Crystal; Space group; Case; Theory; Ionization energy [eV]
CaPb2Te3; Immm, No. 71; (010) slab, 6.4 Å film; DFT-r2SCAN; 4.69
KLiS; P63/mmc; (11-20) surface, 8.3 Å film; BEEF-vdW; 4.42
Hf2TiO6; P4_2/mnm, No. 136; (001) slab, 4.7 Å film; HLE17; 5.65
GeSiO4; Cmmm, No. 65; (010) slab, 15.3 Å film; DFT (LDA); 7.95